Computed values

LDA predicts that hexagonal GaTe [P6$_3$/mmc] has a C$_{33}$ of 37.66 GPa, a C$_{44}$ of 11.10 GPa and a Poisson's ratio (Voigt–Reuss–Hill average) of 0.247.

PBE predicts that CsTeSeO6 [Imma] has a calculated band gap of 0.00 eV.

PBE gives LaScCu2O4 [C2/m] a formation energy per atom of -2.31 eV atom⁻¹.

HSE06 predicts that ZrO$_2$ [P4$_2$/nmc] has a calculated direct gap E$_g$,dir of 5.847 eV. When ZrO2 (tetragonal, P42/nmc) is measured, the smallest direct gap is 5.87 eV (film, nanostructure, 5 nm layers in Al2O3 nanolaminate, Al2O3 absorption subtracted, optical transmission and reflection).

PBE+D3(BJ) gives Na$_3$AsSe$_4$ [P$\bar{4}$2$_1$c] ((001) plane strained biaxially by +2.25%) a harmonic mean of the directional hole effective masses of 0.763 m_e.

PBE gives Cu6MgO4 [P63mc] a volumetric mass density of 6.109 g/cc, an average nearest-neighbor distance ⟨d$_{NN}$⟩ of 1.997 Å, a length of lattice vector a of 7.031 Å, a lattice parameter c of 5.962 Å and an avg. 1NN shell distance (Cu site) of 2.131 Å.

r2SCAN gives CoMnSb$_2$As$_2$ [Pm] (under 12 GPa pressure) a calculated band gap of 0.00 eV.

MACE-MPA-0+D3(BJ) (machine-learned potential) gives Tl3BiCl6 [Fm-3m] a cell volume per atom of 36.5 Å3/atom.

PBE predicts that rutile MgF2 [P42/mnm] has a softest optical mode frequency at q = 0 (negative if unstable) of 90.71 cm-1, an average electronic part of the relative permittivity of 1.971, a polarization-averaged long-wavelength refractive index of 1.404 and a birefringence (n$_e$ − n$_o$) of 0.011. When MgF2 (P42/mnm) is measured, the electronic permittivity is 1.91 (rutile), the refractive index is 1.378 (293 K) and the size of the birefringence is 0.012 (single crystal, at 589.3 nm).

PBEsol predicts that Mg$_6$N$_2$PSb [P4/mmm] (uniaxial strain ε = -1.2% along [110]) has a strain energy per atom of 1.268 meV per atom and a σ$_{uniaxial}$ (tensile > 0) of -2.185 GPa.

r2SCAN+D3(BJ) predicts that WV2ReS8 [Pmm2, orthorhombic] (on the lattice of WMo2ReS8) has an average nearest-neighbor distance ⟨d$_{NN}$⟩ of 2.358 Å and an average nearest-neighbor distance at the 6-coordinate V site of 2.353 Å.

PET-OMat-S (machine-learned potential) predicts that TiZrHfN$_3$ [C2/m] ((001) plane strained biaxially by +0.5%) has a cell volume per atom of 11.3 Å3/atom.